Computed values

[MACE-MPA-0 (machine-learned potential)] MnZn4Cd2 (I4/mmm) (remark: not the ground state): E_f = 0.09 eV/atom
[DFT (r2SCAN)] C4H7BrINS2 (Cc): E_f = -0.17 eV/atom
[DFT (r2SCAN)] In2S2Te (Immm): E_f = -0.52 eV/atom
[DFT-LDA] MoTaS4 (Pmmn) (remark: doubtful: it includes the strain energy of another functional's geometry): E_f = -1.14 eV/atom
[DFT (PBEsol)] HgCdTeSe (P4/mmm): E_f = -0.22 eV/atom
[rev-vdW-DF2] LuClAt2 (R3m): E_f = -1.46 eV/atom
[DFT (r2SCAN)] GeBi2S2Te2 (Pmm2): E_f = -0.14 eV/atom
[hybrid DFT (HSE06)] Co3Ga2B2 (Cmmm): E_f = 0.02 eV/atom
[DFT (r2SCAN)] BaLaAlS4 (P21/m): E_f = -2.14 eV/atom
[DFT (r2SCAN)] Sr4In5La (P4/mmm): E_f = -0.56 eV/atom
[SevenNet-l3i5 (machine-learned potential)] ordered Al0.5Ga0.5B2 (C2/m): E_f = 0.16 eV/atom
[DFT (PBEsol)] Zr3Pd3Al2Ga (Amm2): E_f = -0.79 eV/atom
[DFT-LDA] ordered Sr0.25Ba0.75Au (P3m1) (remark: doubtful: it includes the strain energy of another functional's geometry): E_f = -0.56 eV/atom
[optB88-vdW] ordered Ta2.5Nb2.5Mn (Pmm2), Pmm2-ordered, unlike-pair fraction 41% (remark: doubtful: it includes the strain energy of another functional's geometry): E_f = -0.02 eV/atom
[DFT (r2SCAN)] CuS2C2O6H6 (P-1) (remark: doubtful: it includes the strain energy of another functional's geometry): E_f = -0.76 eV/atom
[DFT-LDA] Pt4Cu3Sn (I4/mmm) (remark: doubtful: it includes the strain energy of another functional's geometry): E_f = -0.22 eV/atom